Zr2CoPd3Ge3 (space group Amm2) by SevenNet-l3i5 (machine-learned potential) (remark: doubtful: it relaxed to a cell whose proportions differ from the given one's by over 8%) -> atomic volume 16.5 Å^3/atom
TaS2 (space group R-3m), -3% uniaxial strain along [11-20] by HSE03 -> calculated energy gap 0.00 eV
Ti5PbSi2 (space group I4/mcm) by AM05 (remark: doubtful: it includes the strain energy of another functional's geometry) -> formation enthalpy -0.57 eV/atom
Y5HfN6 (space group C2/m), 5 GPa by HSE12s -> N(E) within ~0.4 eV of EF 0.107 states/eV per atom